DFT results

## ScMgIr2 (space group #225)
linear response in PBEsol results
electron-phonon coupling λ: 0.17

## LaRuN2 (space group #123)
linear response in PBEsol results
electron-phonon coupling λ: 0.56

## rock-salt YBi
linear response in PBEsol results
electron-phonon coupling λ: 0.12

## Li3IrAl2 (space group #164)
linear response in PBEsol results
electron-phonon coupling λ: 0.53

## NiAs-type CoSb
linear response in PBEsol results
electron-phonon coupling λ: 0.26

## YZrNbH3 (space group P4/nmm)
linear response in r²SCAN results
electron-phonon coupling λ: 0.63

## YC4 (space group #63)
linear response in r²SCAN results
electron-phonon coupling λ: 0.38

## LaAcPt2Si2 (space group P-6m2)
linear response in PBEsol results
electron-phonon coupling λ: 1.01

## LiPdGa2 (space group Fm-3m)
linear response in PBEsol results
electron-phonon coupling λ: 0.43

## SrNiP (space group #187)
linear response in PBEsol results
electron-phonon coupling λ: 0.30

## NaRe2O6 (space group #225)
linear response in r²SCAN results
electron-phonon coupling λ: 0.20

## Li2PtAl (space group F-43m)
linear response in PBEsol results
electron-phonon coupling λ: 0.35